r2SCAN gives Au6 C4 Ta5 [P-3m1] an atomic volume of 14.4 Å3/atom.